First-principles data

[r²SCAN] Sr2Co2Si2C (space group C2/m): orbital-resolved DOS at EF for Sr 4d (eV⁻¹ per Sr atom) = 0.35, orbital-resolved DOS at EF for Co 3d (eV⁻¹ per Co atom) = 0.64, orbital-resolved DOS at EF for Si 3p (eV⁻¹ per Si atom) = 0.37, orbital-resolved DOS at EF for C 2p (eV⁻¹ per C atom) = 0.27
[r2SCAN+rVV10] Ag2InGeSe4 (space group Pmn2_1, No. 31): orbital-resolved DOS at EF for Ag 4d (eV⁻¹ per Ag atom) = 0.023, orbital-resolved DOS at EF for In 5s (eV⁻¹ per In atom) = 0.10, orbital-resolved DOS at EF for In 5p (eV⁻¹ per In atom) = 0.14, orbital-resolved DOS at EF for Ge 4s (eV⁻¹ per Ge atom) = 0.21, orbital-resolved DOS at EF for Ge 4p (eV⁻¹ per Ge atom) = 0.11, orbital-resolved DOS at EF for Se 4p (eV⁻¹ per Se atom) = 0.14
[r²SCAN] HfPdCu (space group P4/nmm, No. 129): orbital-resolved DOS at EF for Hf 5d (eV⁻¹ per Hf atom) = 0.49, orbital-resolved DOS at EF for Pd 4d (eV⁻¹ per Pd atom) = 0.096, orbital-resolved DOS at EF for Cu 3d (eV⁻¹ per Cu atom) = 0.045
[r2SCAN+U+rVV10] HgVBr3 (space group P-1): orbital-resolved DOS at EF for Hg 5d (eV⁻¹ per Hg atom) = 0.001, orbital-resolved DOS at EF for V 3d (eV⁻¹ per V atom) = 0.85, orbital-resolved DOS at EF for Br 4p (eV⁻¹ per Br atom) = 0.058